{"compound": "monoclinic RbMnMo2O8", "space_group": "#12", "method": "PBE+U", "largest spin moment on one atom [μB]": 3.820}
{"compound": "monoclinic Ta2Mo2S5Se3", "space_group": "#6", "method": "PBE+D3(BJ)", "shortest distance from Mo to its first shell of neighbours [Å]": 2.416, "longest distance from Mo to its first shell of neighbours [Å]": 2.553}